TaN (tantalum nitride) (P-6m2, No. 187), Si on the Ta site, chemical-potential range limited by precipitation of the pure elements or by vacancies forming spontaneously, without other compounds as competing phases by r²SCAN (remark: not checked against measurements) => defect formation energy of dissolved Si, Ta-rich chemical potentials, bulk Si reference 4.32 eV, defect formation energy of dissolved Si, N-rich chemical potentials, bulk Si reference 1.67 eV
Mo interstitial in a-Zr$_{2}$Al$_{2}$O$_{7}$, q = +2, midgap Fermi level, mean over the most stable site in each supercell by PBEsol on r²SCAN geometries (remark: not checked against measurements; a learned potential made the glass) => insertion energy relative to bulk Mo 1.67 eV, E$_{sol}$ vs. isolated Mo atom -5.45 eV